Calculated properties

Within LDA, Ca₃O₁₄SnTa₄ (space group R-3m) is found to have a mh* (harmonic average over directions) of 2.497 m₀. The (100) surface of KMgSb (space group P4/nmm) (9.7 Å film) was studied in HSE06@PBE, where its theoretical minimum vertical band gap equals 1.513 eV. The N_C defect (4-fold site) in Al₃C₃In (space group P-6m2) (1 in 12) was studied in LDA, where its mean density of states in a window of roughly ±0.4 eV centred on EF equals 0.224 states/eV per atom. Within Stillinger-Weber (force field), Hg₂STe₂Zn (space group Cm) is found to have a compression modulus of 54 GPa. The (11-20) face of w-boron nitride (space group P6₃mc) (12.8 Å film) was studied in PBE, where its ionization potential (IP) equals 6.71 eV. In the lab, SiC (F-43m) shows a band gap of 2.2 eV (3C, 298 K). 3C-carborundum (space group F-43m) was studied in HSE06+D3(BJ), where its theoretical max. energy gap near EF equals 2.266 eV and its theoretical energy of the lowest unoccupied state relative to the highest occupied state equals 2.266 eV. Ge substituting for Bi in rhombohedral BiAlO3 (space group R3c) (1 in 8) was studied in PBEsol, where its total magnetic moment per cell equals 0.998 μ_B and its maximum site-projected spin moment equals 0.305 μ_B. The F_O defect (site 2 of 2) in Ir₄KO₈ (space group I4/m) (12.5% F) was studied in PBE, where its lattice parameter a equals 10.11 Å, its c-axis lattice parameter equals 3.197 Å, its average bond length at the dopant site (3 nearest neighbors) equals 2.293 Å and its change in cell volume per atom equals -0.007 %. The S_As defect (site 4 of 4) in Al₂As₄Ga₃P (space group R3m) (25% S) was studied in LDA (remark: doubtful), where its total magnetic moment per cell equals 0.005 μ_B and its maximum site-projected spin moment equals 0.001 μ_B. Within PW91, the (001) face of alpha-zinc diphosphide (18.4 Å film) is found to have an EA of 3.60 eV. A neutral Nb-on-Hf antisite in Hf2Ta3NbN6 (space group P-6m2) (48-atom cell, from the pure elements) was studied in r²SCAN (remark: doubtful: it includes the strain energy of another functional's geometry), where its E_f equals 0.85 eV. Within PBEsol, the (110) face of HfS₄Sn (space group Imma) (7.7 Å film) is found to have an EA of 5.28 eV.